With the free ion's multiplets, we obtain for B-type Yb2O3 an effective paramagnetic moment μ_eff of the isolated f-electron ion at 300 K of 4.5 μ_B.
With the free ion's multiplets, we obtain for hexagonal Tm2In in P6_3/mmc an effective paramagnetic moment μ_eff of the isolated f-electron ion at 300 K of 7.6 μ_B.
Calculations on hexagonal Sm3Lu3MoTe2 in P-62m with the free ion's multiplets yield an effective paramagnetic moment μ_eff of the isolated f-electron ion at 300 K of 1.6 μ_B.
With the free ion's multiplets, we obtain for tetragonal Eu2MoO6 in I-42m an effective paramagnetic moment μ_eff of the isolated f-electron ion at 300 K of 3.1 μ_B.
Calculations on orthorhombic EuScO3 in Pnma with the free ion's multiplets yield an effective paramagnetic moment μ_eff of the isolated f-electron ion at 300 K of 3.1 μ_B.
With the free ion's multiplets, we obtain for orthorhombic EuIrAl2 in Cmcm an effective paramagnetic moment μ_eff of the isolated f-electron ion at 300 K of 7.9 μ_B.
With the free ion's multiplets, we obtain for tetragonal EuOI in P4/nmm an effective paramagnetic moment μ_eff of the isolated f-electron ion at 300 K of 3.1 μ_B.
Calculations on tetragonal Yb2InGe2 in P4/mbm with the free ion's multiplets yield an effective paramagnetic moment μ_eff of the isolated f-electron ion at 300 K of 4.5 μ_B.